Computed values

- third transition state in the aqueous cleavage of the Ge-Ge bond of GeH2(GeH3)-GeH3 (a cluster model of germanium) by F⁻, 2 further explicit waters, etchant at 1 mol/L, direct path with no adduct; at this point: H transfer: ωB97M-V/SMD//B3LYP-D4 IAO atomic charge at the Ge centre 0.71 e, partial charge on the leaving germanium from intrinsic atomic orbital analysis -0.10 e